Computed values

With PBEsol, we obtain for rhombohedral ordered AlP0.25As0.75 (R3m, rhombohedral) a softest optical mode frequency at q = 0 (negative if unstable) of 58.84 1/cm, an orientationally averaged electronic relative permittivity ε_r,∞ of 9.213, a lattice thermal conductivity (κ_xx + κ_yy + κ_zz)/3 at 300 K of 46.48 W/(m K), a phonon thermal conductivity κ_ph in the plane normal to c at 300 K of 51.42 W/(m K), a directionally averaged lattice thermal conductivity at 300 K without isotope scattering of 46.48 W/(m K) and a directionally averaged long-wavelength refractive index of 3.035. Calculations on tetragonal Ca4La4IrRu (I4/mmm, tetragonal) (-0.5% equibiaxial strain in (001)) with r2SCAN yield a softest optical mode frequency at q = 0 (negative if unstable) of -45.04 1/cm.